a ZnMoZrHf(110) slab [F-43m, #216] (7.0 Å thin film) was studied in r2SCAN+SOC (remark: doubtful: it includes the strain energy of another functional's geometry), where its surface energy γ equals 2.0 J/m^2.
a CrPdO4(100) slab [I4_1md, #109] (9.5 Å thin film) was studied in r2SCAN, where its surface energy γ equals 0.9 J/m^2.
Within HSE06, substitutional manganese on the iron site (Mn_Fe) in AlFeRuTa [F-43m, #216] (1 out of 8) is found to have a calculated occupied-unoccupied gap of 0.000 eV.
A neutral copper-site vacancy (V_Cu) (site 4 of 7) in Cu13Pd2 [P-1, #2] (supercell size: 30 atoms, chemical potential limit: Cu-rich) was studied in BEEF-vdW (remark: doubtful: it includes the strain energy of another functional's geometry), where its ΔE_f equals 0.8 eV.
LaY4Al2 [R-3m] was studied in SevenNet-l3i5 (machine-learned potential), where its formation energy equals -0.2 eV per atom.
Within HSE06, a neutral boron interstitial (B_i) in Sr4NaB3N6 [Im-3m, #229] (supercell of 28 atoms) (remark: doubtful) is found to have a calculated maximum gap around the Fermi energy of 1.416 eV.
Substitutional tin on the indium site (Sn_In) (next to 3 As and 1 Sb) in ordered InAs0.875Sb0.125 [I-42m, #121] (1 out of 16) was studied in r2SCAN, where its a-axis length equals 6.194 angstrom, its unit-cell edge length c equals 24.66 angstrom, its average nearest-neighbor distance at the 4-coordinate dopant site equals 2.725 angstrom and its lattice volume change on a per-atom basis equals 0.933 %.
Within r2SCAN, a LiO2(001) slab [Pbca, #61] (3.7 Å thin film) is found to have an avg. NN distance r_NN of 1.557 angstrom, a slab thickness between the outermost nuclei of 2.519 angstrom and a shortest interatomic distance of 1.350 angstrom.